## CaIn₂ (space group Fd3̄m)
PET-OMat-S (machine-learned potential) results
remark: without LO-TO splitting
highest zone-center phonon: 171 cm-1

## Rb₂Ge₂H₅Br (space group P4/mmm)
PET-MAD-S 1.6 (machine-learned potential) results
remark: without LO-TO splitting
highest zone-center phonon: 948 cm-1

## indium(III) phosphate (space group Cmmm)
MACE-MPA-0 (machine-learned potential) results
remark: without LO-TO splitting
highest zone-center phonon: 795 cm-1

## KScZr2O6 (space group P4/mmm)
r2SCAN results
remark: without LO-TO splitting
highest zone-center phonon: 841 cm-1

## Au2S (space group Pn-3m), at 6 GPa
SevenNet-0+D3(BJ) (machine-learned potential) results
remark: without LO-TO splitting
highest zone-center phonon: 445 cm-1

## KBiS2 (space group R-3m)
r2SCAN results
remark: without LO-TO splitting
highest zone-center phonon: 254 cm-1

## ordered Sc₀.₂₅In₀.₇₅N (space group Pm3̄m), uniaxially strained by +1.2% along [111]
PBE results
remark: without LO-TO splitting
highest zone-center phonon: 466 cm-1

## ThZr₂O₆ (space group C2/m)
r2SCAN results
remark: without LO-TO splitting
highest zone-center phonon: 719 cm-1